Computed values

Compound & Symmetry & Case & Theory & Remark & Result \\
\hline
O2 adsorbed on GaAs(100)-(2×2), ending in As-S pairs & - & coverage 0.78 per nm², reacted: split into 2 × O (on As and Ga), 1 O-O bond opened & HSE06-D3//r2SCAN+rVV10 & not checked against measurements; other products may be lower & reactive adsorption energy from the gas (negative if exothermic) -3.18 eV \\
cubic ordered Mg$_{0.75}$Cd$_{0.25}$Te & No. 215 & cadmium-site chromium ($\mathrm{Cr_{Cd}}$), chemically ordered alloy & r2SCAN+rVV10 & - & Bader charge of the Cr atom (defect charge +1) 1.06 e; Bader charge of the Cr atom (defect charge 0) 0.97 e; Bader charge of the Cr atom (defect charge -1) 0.69 e \\
dissociation of adsorbed SiH$_{2}$I$_{2}$ into adsorbed SiH$_{2}$I and adsorbed I on Ni-terminated δ-Ni$_{2}$Si(100), axes ordered b < a < c, at a CO precoverage of 5.7 nm⁻² & - & slab cell with a surface area of 1.05 nm² & harmonic transition-state theory on RPBE//rev-vdW-DF2 & the layer rearranges into a higher form than its reference, and a lower one may exist & log10 of the backward rate constant in s⁻¹ (300 °C, per site at unit coverages) 2.0; log10 of the reaction probability per collision from the gas (300 °C, if the layer doesn't block it) -9.7 \\
Si0.5Ge0.5(100)-(2×1), with one H on each dimer atom & - & etch step (*Ge)2(*SiH)Ge• + CCl4(g) → (*Ge)2(*SiH)GeCl + CCl3(g) (the dangling bond taking Cl from CCl4), 1.22 nm² cell & HSE06-D3(BJ)//r2SCAN+rVV10 & not checked against measurements; one random arrangement of the alloy & adsorption energy before reaction (negative if bound) -0.38 eV; reaction energy (from the separated reactants to the separated products) -0.96 eV; reaction energy (from the separated reactants to the adsorbed products, before desorption) -1.24 eV; desorption energy of the gaseous product 0.28 eV \\
zinc-blende AlSb & - & aluminum-site tungsten ($\mathrm{W_{Al}}$), q = +1, spin state 2S = 2 & r²SCAN & - & on-site force constant of W (softest direction) 13.4 eV/Å²; on-site force constant of W (intermediate direction) 13.5 eV/Å²; on-site force constant of W (stiffest direction) 13.5 eV/Å² \\
reaction Ni(iPr-amd)2(g) + 2 SiH3N(CH3)2(g) → NiSi2(s) + 7 C2H4(g) + 6 HCN(g) + 9 H2(g) & - & iPr-amd: N,N'-diisopropylacetamidinate & rev-vdW-DF2 & this method missed its lab check, putting depositions too far uphill & electronic reaction energy 16.08 eV; reaction free energy with each gas at 1 bar (200 °C) 0.49 eV; reaction free energy with each gas at 1 bar (300 °C) -2.24 eV; reaction free energy with each gas at 1 bar (400 °C) -4.97 eV \\
N substituting for O near the a-Al$_{2}$O$_{3}$/a-InGaZnO$_{4}$ interface & - & mixed In/Zn coordination (2 In, 2 Zn), 1.8 Å inside a-InGaZnO$_{4}$ from interface 2 & r²SCAN & one site in one model; includes a wider rearrangement of the stack; not converged with the cell's size; an unsure charge correction; the same calculation in HSE06 missed its lab check & effective correlation energy U (charge +4) 0.66 eV; effective correlation energy U (charge +3) 0.41 eV; effective correlation energy U (charge +2) -1.51 eV \\
monoclinic HfO2 & P21/c & Si on Hf's site next to Si on Hf's site, charge -1, spin 1/2, about C1 symmetry, nucleus: Si with 4 O at 1.66 to 1.72 Å, part of the defect, 3.97 Å from the atom with the most spin & r2SCAN on HSE06 geometries & this charge is never the stable one; the isotropic part lacks core polarization & isotropic ²⁹Si hyperfine coupling a -5.47 MHz; axial ²⁹Si hyperfine coupling b (A∥ = a + 2b) 0.29 MHz \\
Mo((CH$_{3}$)$_{3}$CN)2(NH$_{3}$)(ads) → Mo((CH$_{3}$)$_{3}$CN)2(ads) + NH$_{3}$(ads) on the Mo/N-terminated β-Mo$_{2}$N(001) surface & - & - & optB88-vdW//rev-vdW-DF2 & this method puts whole depositions too far uphill; the program warned about an electronic state & reaction energy (each species adsorbed separately) -0.70 eV \\
alpha-Al$_{2}$O$_{3}$ & No. 167 & aluminum-site iron ($\mathrm{Fe_{Al}}$), 1 × 10^20 defects per cm^3, each with charge +1 and 2 unpaired electrons, no phonon scattering by free carriers & r2SCAN + T-matrix and Boltzmann transport & this method missed its lab check on dopants that give free carriers; the defect's scattering is probably a little low; leaves out scattering by the defect's spin or reorientation; the change in the bonds probably reaches beyond the atoms calculated & mean phonon-defect scattering rate (2 THz) 0.22 ns⁻¹; mean phonon-defect scattering rate (3 THz) 1.3 ns⁻¹; mean phonon-defect scattering rate (4 THz) 4.9 ns⁻¹; mean phonon-defect scattering rate (6 THz) 47 ns⁻¹; mean phonon-defect scattering rate (8 THz) 76 ns⁻¹; mean phonon-defect scattering rate (12 THz) 81 ns⁻¹ \\
β-Ga$_{2}$O$_{3}$ & - & defect pair of gallium-site iron and gallium-site magnesium ($\mathrm{Fe_{Ga}}$–$\mathrm{Mg_{Ga}}$), charge -1, spin 5/2, on the Ga site with 6 O at a mean 2.00 Å and the Ga site with 6 O at a mean 2.00 Å, about C1 symmetry, nucleus: Ga with 4 O at 1.81 to 1.87 Å, 3.26 Å from the atom with the most spin & DD-PBE0 on HSE06 geometries & - & quadrupole coupling eQVzz/h of ⁶⁹Ga -17.7 MHz; net spin on the atom (in its Voronoi cell) 0.009 electrons \\
GaP (F-43m) with Si on 3.12% of the Ga sites (7.7×10²⁰ cm⁻³) & - & periodic array of neutral dopants, at the undoped r2SCAN lattice, no spin-orbit coupling & r²SCAN & the same calculation in HSE06 missed its lab check; the sampled k-points may miss some valleys & optical effective mass (undoped host with as many electrons in jellium) 0.419 m_e; unscreened plasma energy (undoped host with as many electrons in jellium) 1.59 eV \\
dissociation of adsorbed SiH$_{2}$Cl$_{2}$ into adsorbed SiH$_{2}$Cl and adsorbed Cl on the Si-terminated (011) surface of PtSi (b < a < c setting) precovered with 5.1 F per nm² & - & slab cell with a surface area of 1.58 nm² & harmonic transition-state theory on r2SCAN+rVV10//rev-vdW-DF2 & the same calculation in rev-vdW-DF2 missed its lab check on clean surfaces' barriers & log10 of the forward rate constant in s⁻¹ (200 °C) -7.6; log10 of the forward rate constant in s⁻¹ (300 °C) -4.3; log10 of the forward rate constant in s⁻¹ (400 °C) -1.9; log10 of the reaction probability per collision from the gas (300 °C, if the layer doesn't block it) -16.8 \\
amorphous In-Zn oxide (In:Zn = 2:1) & - & Zn atom (neighbours O at 1.87, 1.98, 2.08 and 2.11 Å; nearest metal Zn at 2.71 Å), defect-free, quenched sample 6 & r²SCAN & not checked against measurements; a learned potential made the glass & initial-state Zn 1s binding-energy shift (relative to its element's mean in the defect-free film) 0.25 eV \\
alpha-GaN & - & gallium-site calcium ($\mathrm{Ca_{Ga}}$), charge 0, spin 1/2, about Cs symmetry, nucleus: Ga with 4 N at 1.93 to 1.96 Å, 1.96 Å from the atom with the most spin, mean of 2 alike & HSE & - & quadrupole coupling eQVzz/h of ⁶⁹Ga 21.5 MHz; field-gradient asymmetry η 0.29; net spin on the atom (in its Voronoi cell) -0.008 electrons; net s spin on the atom (in its PAW sphere) -0.006 electrons; net p spin on the atom (in its PAW sphere) -0.012 electrons; net d spin on the atom (in its PAW sphere) 0.008 electrons \\
Cl-Si(100) surface (2×1, 1 Cl on each dimer atom) & - & etch step (*Si)2(*SiCl)Si• + PF5(g) → (*Si)2(*SiCl)SiF + PF4(g) (the dangling bond taking F from PF5), A$_{cell}$ = 1.18 nm² & transition-state theory on HSE06-D3(BJ)//r2SCAN+rVV10 & this method missed its lab check on barriers; semilocal DFT tends to lower or remove radicals' barriers & log10 of the rate of crossing the barrier in s⁻¹ (from the gas at 1 Torr, per free site, 25 °C) -11.7; log10 of the rate of crossing the barrier in s⁻¹ (from the gas at 1 Torr, per free site, 250 °C) -5.4; log10 of the rate of crossing the barrier in s⁻¹ (from the gas at 1 Torr, per free site, 600 °C) -1.8; log10 of the rate constant of crossing the barrier in s⁻¹ (from the adsorbed state, 25 °C) -4.8; log10 of the rate constant of crossing the barrier in s⁻¹ (from the adsorbed state, 250 °C) 2.9; log10 of the rate constant of crossing the barrier in s⁻¹ (from the adsorbed state, 600 °C) 7.0 \\
the reaction CH3OH* → CH3O* + H* on Mo(110) precovered with 8.0 O per nm² & - & 1.12 nm² cell & harmonic transition-state theory on r2SCAN+rVV10//rev-vdW-DF2 & the same calculation in rev-vdW-DF2 missed its lab check on clean surfaces' barriers & log10 of the forward rate constant in s⁻¹ (200 °C) 8.0; log10 of the forward rate constant in s⁻¹ (300 °C) 9.0; log10 of the forward rate constant in s⁻¹ (400 °C) 9.6; log10 of the backward rate constant in s⁻¹ (300 °C, per site at unit coverages) -3.2 \\
Hf$_{0.25}$Zr$_{0.75}$O$_{2}$ (Pca2₁) doped with Si at 3.12% of the cation sublattice & - & fully relaxed, single Zr$_{24}$Hf$_{7}$SiO$_{64}$ SQS & HSE & - & mean static permittivity (at fixed strain) 24.8; static permittivity along the long axis a (at fixed strain) 20.4; static permittivity along b (at fixed strain) 27.1; static permittivity along the polar axis c (at fixed strain) 26.9 \\
GaAlSb2 & P-4m2 & Zr on Al's site, an ordered alloy & HSE & this method missed its lab check on levels & zero phonon line (hole capture at charge 0) 0.58 eV; relaxation energy (hole capture at charge 0) 0.07 eV; emission peak if radiative (hole capture at charge 0) 0.52 eV; emission width at 300 K (hole capture at charge 0) 0.14 eV \\
layer of O adatoms on Ni/Si-terminated NiSi(010) & - & cell axes b < a < c, 5.2 O per square nanometre & RPBE on rescaled rev-vdW-DF2 geometries & the same calculation in rev-vdW-DF2 missed its lab check on pure metals & mean adsorption energy per O atom (O taken from gaseous H2O minus H2, negative if exothermic) -0.86 eV \\
Ni3Al & Pm-3m & L12 structure, in tension along [111], other stresses relaxed & GGA-PBEsol & past the first instability in PBEsol & lowest phonon frequency (over a small supercell's wavevectors without the translations, negative if imaginary, at 12.5% tensile strain) -0.93 THz; lowest phonon frequency (over a small supercell's wavevectors without the translations, negative if imaginary, at 20% tensile strain) -3.43 THz \\
polar orthorhombic (Pca21) ZrO$_{2}$ with C on 1.56% of the anion sites and compensating vacancies on 1.56% of the O sites & - & Zr$_{32}$CO$_{62}$ supercell, cell shape and volume relaxed to zero stress & r2SCAN+rVV10 & not checked against measurements & Hill bulk modulus 216 GPa; Hill shear modulus 101 GPa \\
tetragonal ordered In$_{0.5}$Al$_{0.5}$P & No. 115 & phosphorus-site nitrogen ($\mathrm{N_{P}}$) & DD-RSH-CAM & - & highest stable charge 0.00 e; lowest stable charge -1 e \\
TS1, in water, for the OH⁻ anion, accompanied by N(CH$_{3}$)$_{4}$⁺, cleaving the Ge-Si bond of Ge(SiH$_{3}$)$_{3}$-SiH$_{3}$ (SiGe cluster model) & - & 3 further explicit waters, etchant at 1 mol/L, its parts already together, direct path with no adduct; at this point: Ge-O forms and Ge-Si breaks & B3LYP-D4/C-PCM & - & Ge-Si distance (bond to the leaving group) 2.564 Å; magnitude of the imaginary frequency 71 cm-1; Ge-O distance (forming bond) 2.288 Å; angle between the forming bond and the bond to the leaving group 177 degrees \\
wurtzite AlN & No. 186 & aluminum-site hafnium ($\mathrm{Hf_{Al}}$), charge 0, spin 1/2, about Cs symmetry, nucleus: N with 3 Al at 1.87 to 1.90 Å and 1 Hf at 2.10 Å, 2.1 Å from the atom with the most spin & HSE & - & quadrupole coupling eQVzz/h of ¹⁴N -0.62 MHz; field-gradient asymmetry η 0.79; net spin on the atom (in its Voronoi cell) 0.049 electrons; net s spin on the atom (in its PAW sphere) 0.001 electrons; net p spin on the atom (in its PAW sphere) 0.009 electrons \\
gas-phase reaction Hf(MeCp)2(CH3)2 + Si(O)(OSiH3)2 → Hf(OSi(OSiH3)2(cyclo[C(CH3)CHCHCHCH]))(MeCp)(CH3)2 & - & second reactant: a molecular model of a silanone, which is an Si=O; surface modeled: silica & PBE0-D3(BJ)//ωB97X-D3(BJ) & not checked against measurements; a lower saddle may exist & activation enthalpy at 298 K (from separated reactants, singlet path) 16.0 kJ/mol \\
aqueous reaction of water with the ZrO$_{2}$ model cluster Zr(OH)$_{3}$-OZr(OH)$_{3}$ that breaks the Zr–O bond & - & hydrolysis in pure water, 6 additional explicit water molecules & B3LYP-D4/C-PCM & this method missed its lab check; the metal has fewer neighbors than in many solids, so may react far more easily than its film; the metal may hold too few waters; ωB97M-V's barriers on metals are below measured ones; forms with a further bridge, which can be much lower, were left out & Gibbs energy rise at 25 °C (between the two points that set ωB97M-V's barrier) 43.2 kJ/mol \\
hafnon (HfO$_{4}$Si) & - & defect pair of hafnium-site lanthanum and hafnium-site titanium ($\mathrm{La_{Hf}}$–$\mathrm{Ti_{Hf}}$), in the q = -1 charge state & r²SCAN & such values missed their lab check & initial-state O 1s binding-energy shift from the perfect crystal (one atom 1.3 Å from the defect's centre) -0.47 eV; initial-state O 1s binding-energy shift from the perfect crystal (one atom 1.4 Å from the defect's centre) -0.13 eV; initial-state O 1s binding-energy shift from the perfect crystal (mean over 2 atoms 2.6 Å from the defect's centre) -0.08 eV; initial-state O 1s binding-energy shift from the perfect crystal (mean over 2 atoms 2.9 Å from the defect's centre) -0.76 eV; initial-state O 1s binding-energy shift from the perfect crystal (one atom 3.2 Å from the defect's centre) -0.53 eV; initial-state O 1s binding-energy shift from the perfect crystal (mean over 2 atoms 3.3 Å from the defect's centre) -0.17 eV \\
an N dangling bond (backed by two Si) with S in place of the N near the interface of Si3N4 on the polar faces of GaN & - & 2.5 Å into the amorphous Si3N4 from interface 2, the N face, (000-1), of GaN against Si3N4 & HISS & one site in one model; the same calculation in HSE06 missed its lab check & transition level above valence band of GaN (+2/0) 1.78 eV \\
clean Ir(111) surface & - & O atom (bonded to N) of intact adsorbed Co(CO)3(NO), adsorbate coverage of 0.98 per nm² & RPBE ΔSCF on r2SCAN+rVV10 geometries & not checked against measurements; at best metastable, as a reacted form is lower; a charge-transfer final state, so the main line may lie higher & core-level O 1s binding-energy shift (relative to O bonded to N in gaseous Co(CO)3(NO), after adding the adsorbate-free surface's work function) -2.00 eV \\
the gas-phase ligand exchange WH3Cl3 + SiH4 → WH4Cl2 + SiH3Cl & - & - & ωB97M-V//ωB97X-D3(BJ) & - & Eckart tunneling factor at the highest transition state (100 °C) 1; Eckart tunneling factor at the highest transition state (200 °C) 1; Eckart tunneling factor at the highest transition state (300 °C) 1; Eckart tunneling factor at the highest transition state (400 °C) 1 \\
loss of one O atom from adsorbed PFO to the Co(0001) surface, leaving PF* and O* & - & - & r2SCAN+rVV10//rev-vdW-DF2 & the same calculation in rev-vdW-DF2 missed its lab check & activation barrier from the adsorbed reactant 0.80 eV \\